Formula & System & Theory & Remark & Result \\
\hline
reaction Cu(acac)2* → Cu(acac)* + acac* on Al-terminated θ-CuAl2(001) precovered with 15.9 Al per nm² & 1.83 nm² cell, acac: acetylacetonate & harmonic transition-state theory on RPBE//rev-vdW-DF2 & the saddle is mainly another motion than the bond's breaking; may be too fast, as any rise to the separated fragments isn't counted & log10 γ at 300 °C, γ = reaction probability per gas-surface collision 0.0 \\
the reaction CH3CHCH2* → CH2CHCH2* + H* on Ir(211) precovered with 3.7 O per nm² & 1.09 nm² cell & harmonic transition-state theory on r²SCAN+rVV10//rev-vdW-DF2 & the same calculation in rev-vdW-DF2 missed its lab check on clean surfaces' barriers; the barrier may be too high, as the path starts above the reactants' lowest state; any barrier to entering the layer is left out & log10(s_r) at 300 °C, with s_r the reactive sticking coefficient without blocking by the layer 0.0 \\